First-principles data

HSE06 on r2SCAN geometries gives an O atom (bonded to 3 Ga and 1 Zn; 2.26 Å from the defect) at an O vacancy holding one H (charge -1; as H on metal; the missing O was bonded to 3 Ga; nearest metals Ga at 1.6 Å, Ga at 1.7 Å, Ga at 2.1 Å, Ga at 3.2 Å and Ga at 3.6 Å) in amorphous Ga-Zn-O with Ga:Zn = 5:1 (remark: such values missed their lab check; a learned potential made the glass; metals trap two of the electrons) a nuclear quadrupole coupling constant C_Q of ¹⁷O of 4.63 MHz.

r2SCAN with semicore states gives an O atom (bonded to 3 Ga at 1.81 to 2.09 Å) in a-Ga₂O₃ (non-defective cell, melt-quench realization 5) (remark: such values missed their lab check; a learned potential made the glass; the sign means little, as η is near 1) a nuclear quadrupole coupling constant C_Q of ¹⁷O of -5.13 MHz.

DFT (r2SCAN) predicts that an O atom (bonded to 1 In and 3 Ga; to 1 In and 2 Ga without the defect; 3.57 Å from the defect) at interstitial H (charge -1; as a hydroxyl; nearest metals Ga at 2.5 Å, Ga at 2.5 Å, Ga at 2.6 Å, Ga at 2.6 Å and Ga at 3.0 Å) in amorphous In-Ga-O with In:Ga = 1:5 (remark: such values missed their lab check; a learned potential made the glass; metals trap two of the electrons, and in HSE06 such forms are almost never as stable as charge +1) has a nuclear quadrupole coupling constant C_Q of ¹⁷O of -3.25 MHz and an EFG asymmetry parameter η of 0.60.

LAK on r2SCAN geometries predicts that an O atom (bonded to 1 Ga and 3 Zn at 1.89 to 2.23 Å) in amorphous Ga-Zn-O with Ga:Zn = 1:5 (non-defective cell, melt-quench realization 3) (remark: such values missed their lab check; a learned potential made the glass) has a nuclear quadrupole coupling constant C_Q of ¹⁷O of 2.36 MHz.

LAK on r2SCAN geometries predicts that an O atom (bonded to 1 Ga and 3 Zn; 3.07 Å from the defect) at interstitial H (charge -1; as H on metal; nearest metals Zn at 1.7 Å, Zn at 2.0 Å, In at 2.4 Å, In at 2.8 Å and Ga at 3.6 Å) in In-Ga-Zn oxide (amorphous, 2:3:1 metal atomic ratio) (remark: such values missed their lab check; a learned potential made the glass; usually not the lowest form at this charge; includes a lasting rearrangement of the glass) has a nuclear quadrupole coupling constant C_Q of ¹⁷O of -1.89 MHz.

LAK on r2SCAN geometries gives an O atom (bonded to 3 In; 3.57 Å from the defect) at an O vacancy (charge +2; the missing O was bonded to 3 In and 1 Zn; nearest metals In at 2.2 Å, Zn at 2.2 Å, In at 2.5 Å, In at 2.5 Å and Zn at 3.2 Å) in amorphous In-Zn-O with In:Zn = 1:2 (remark: such values missed their lab check; a learned potential made the glass; includes a lasting rearrangement of the glass) a nuclear quadrupole coupling constant C_Q of ¹⁷O of 4.56 MHz.

LAK on r2SCAN geometries gives an O atom (bonded to 2 In and 1 Ga at 1.86 to 2.20 Å) in In-Ga-Zn oxide (amorphous, 3:2:1 metal atomic ratio) (non-defective cell, melt-quench realization 5) (remark: such values missed their lab check; a learned potential made the glass) a nuclear quadrupole coupling constant C_Q of ¹⁷O of 3.95 MHz.

r2SCAN with semicore states gives an O atom (bonded to 1 In and 3 Zn at 1.94 to 2.24 Å) (the lower in coupling of 2 such) in amorphous In-Zn-O with In:Zn = 1:5 (non-defective cell, melt-quench realization 5) (remark: such values missed their lab check; a learned potential made the glass) a nuclear quadrupole coupling constant C_Q of ¹⁷O of -1.92 MHz.

r2SCAN with semicore states predicts that an O atom (bonded to 2 In and 1 Ga at 1.92 to 2.17 Å) in amorphous In-Ga-O with In:Ga = 3:1 (non-defective cell, melt-quench realization 5) (remark: such values missed their lab check; a learned potential made the glass) has a nuclear quadrupole coupling constant C_Q of ¹⁷O of 2.87 MHz.

HSE06 on r2SCAN geometries predicts that an O atom (neighbours In at 2.08 Å (which has 5 O), In at 2.11 Å (5 O), In at 2.18 Å (6 O); 2.24 Å from the defect) at an O vacancy (charge +2; the missing O was bonded to 3 In; nearest metals In at 2.2 Å, In at 2.3 Å, In at 2.5 Å, In at 3.4 Å and In at 3.4 Å) in amorphous In-Ga-O with In:Ga = 2:1 (remark: such values missed their lab check; a learned potential made the glass) has a nuclear quadrupole coupling constant C_Q of ¹⁷O of 5.76 MHz and an EFG asymmetry parameter η of 0.30.

LAK on r2SCAN geometries predicts that an O atom (bonded to 2 Ga and 2 Zn at 1.89 to 2.07 Å) in amorphous Ga-Zn-O with Ga:Zn = 1:2 (non-defective cell, melt-quench realization 5) (remark: such values missed their lab check; a learned potential made the glass) has a nuclear quadrupole coupling constant C_Q of ¹⁷O of 2.28 MHz.

LAK on r2SCAN geometries gives an O atom (bonded to 4 In; to 3 In without the defect; 3.93 Å from the defect) at an O vacancy (charge +2; the missing O was bonded to 3 In; nearest metals In at 2.3 Å, In at 2.4 Å, In at 2.8 Å, In at 3.6 Å and In at 3.6 Å) in In-Ga-Zn oxide (amorphous, 4:1:1 metal atomic ratio) (remark: such values missed their lab check; a learned potential made the glass; includes a lasting rearrangement of the glass) a nuclear quadrupole coupling constant C_Q of ¹⁷O of -1.18 MHz.